* Y2ScO3Cl3 (C2/m): r2SCAN meta-GGA E_f -3.38 eV/atom
* Cu2ZrBr6 (C2): r2SCAN+rVV10 net magnetic moment μ 0.00 μ_B/atom
* vacancy-ordered double perovskite cesium tin(IV) bromide (Fm-3m, cubic): r2SCAN meta-GGA cell volume per atom 36.8 A^3/atom
* SnP2O7 (tin(IV) pyrophosphate) (P6_3/m, hexagonal): r2SCAN meta-GGA E_f -2.23 eV/atom
* In2Ge2O7 (indium germanate) (Fd-3m, cubic): HSE06 hybrid DFT theoretical Eg 3.09 eV; vs expt.: In2Ge2O7 (C2/m): band gap 4.43 eV
* EuNi2Ge2 (I4/mmm): r2SCAN meta-GGA E_f -0.60 eV/atom
* C49 hafnium disilicide (Cmcm, orthorhombic), (010) slab: GGA-PBE specific surface energy 1.68 J/m²
* BaLa2Au3Si3 (P-6m2, hexagonal), (0001) slab: GGA-PBE specific surface energy 0.75 J/m²
* WSe2 with 10^20.6 niobium dopant atoms per cubic centimetre, synthesized at 1025 °C with the anion share set to 0.55: VASP (PBEsol with hybrid band edges) log10 hole carrier concentration (cm-3) 20.60, log10 of the solubility limit in cm⁻³ 20.80, supersaturation (μ − μ_sat) -0.125 eV
* Pt/Os/Pd(111) at −1% strain, 150 °C: RPBE d-band centre (εd) -2.70 eV, lowest second-layer exchange energy 0.45 eV, E_ads(CO) -1.27 eV
* zincblende scandium mononitride: r2SCAN meta-GGA theoretical smallest direct band-gap energy Eg,dir 2.83 eV; vs expt.: ScN (rock-salt, Fm-3m): smallest direct gap 2.1 eV
* Co2Ni3Ga4 (P-31m, trigonal): r2SCAN meta-GGA cell volume per atom 11.8 A^3/atom
* LuAu4 (I4/m, tetragonal), (121) slab: r2SCAN+rVV10 E_vac − EF 4.55 eV
* ThNH (P42/mmc): r2SCAN+rVV10 cell volume per atom 14.6 A^3/atom
* Sr2Y2CuGa3 (Pmm2): r2SCAN meta-GGA theoretical Eg 0.00 eV
* PrZr2F11 (Ibam): HSE06 hybrid DFT (remark: 4f levels left out) theoretical Eg 8.30 eV